With HSE06 ΔSCF on r²SCAN+rVV10 geometries, we obtain for a surface Zn atom (bonded to 2 O and F, and to F of the adsorbate; 2.7 Å below the adsorbate-free surface's top heavy atom) beside reacted WF6 (split into F5W (on O and Zn) and F (on Zn)) on fluorinated wurtzite ZnO(10-10), with 11.9 F per nm² (coverage 0.75 per nm²) (remark: its lab check passed, but had no case like this; the surface is metastable, as it has a lower form; other products may be lower) a Zn 2p3/2 CLS relative to the substrate component of 0.78 eV.

With HSE06 ΔSCF on r²SCAN+rVV10 geometries, we obtain for a Zn atom (bonded to 2 C, and to Hf of the surface) of intact adsorbed ZnEt2 on amorphous HfO2 with 6.7 F per nm² (coverage 0.84 per nm²) (remark: not checked against measurements; one small patch, and a learned potential made the glass; the surface is metastable, as it has a lower form; a bond of the surface opens) a core-level shift ΔEB of Zn 2p3/2 referenced to Zn bonded to 2 C in isolated DEZ molecules of -0.69 eV.

Calculations on a Zn atom (in C2H5Zn; bonded to C, and to 2 O of the surface) of reacted ZnEt2 (split into C2H6OZn (with OH from the slab, on O) and C2H5 (on Ge)) on Ge(100)-(2×1), with one OH and one H on each dimer, and every OH on the same side of the row (coverage 0.78 per nm²) with r²SCAN ΔSCF on r²SCAN+rVV10 geometries (remark: not checked against measurements; other products may be lower) yield a core-level shift ΔEB of Zn 2p3/2 referenced to Zn bonded to 2 C in isolated DEZ molecules of -1.95 eV, an initial-state part of the Zn 2p3/2 shift (relative to Zn bonded to 2 C in gaseous ZnEt2) of -0.50 eV and a final-state (screening) part of the Zn 2p3/2 shift (relative to Zn bonded to 2 C in gaseous ZnEt2) of -1.45 eV.

Calculations on a Zn atom (in a molecule with no bond to the surface; bonded to 2 C) of intact adsorbed ZnEt2 on α-cristobalite SiO₂(101) slab terminated by 2.4 Me3SiO and 2.4 OH groups per nm² of surface (surface coverage 0.61 nm⁻²) with HSE06 ΔSCF on r²SCAN+rVV10 geometries (remark: not checked against measurements; one of several forms of this termination) yield a core-level shift ΔEB of Zn 2p3/2 referenced to Zn bonded to 2 C in isolated DEZ molecules of -1.64 eV.

Calculations on a Zn atom (in C2H5Zn; bonded to C, and to 3 O of the surface) of the adsorbed product of the step O-H* + ZnEt2 → O-ZnEt* + C2H6 on TiN(111), with a full layer of O in the places of the next N, and H on one O in three (coverage 1.08 per nm²) with RPBE ΔSCF on r²SCAN+rVV10 geometries (remark: not checked against measurements; an idealized termination; the product may have lower forms) yield a work-function-corrected Zn 2p3/2 core-level shift relative to Zn bonded to 2 C in gaseous ZnEt2 (adsorbate-free surface Φ added) of -2.67 eV.